DFT results

* clean W(110), H2O adsorbed on a full inhibitor layer of benzaldehyde (bound by benzaldehyde → C7H5O* + ½ H2; 2.0 per nm²), 1.48 nm² surface unit cell: r²SCAN+rVV10 (remark: includes a rearrangement of the surface) shortest distance from the molecule's O to the surface's W 2.32 Å, total Bader charge of the adsorbed molecule -0.01 e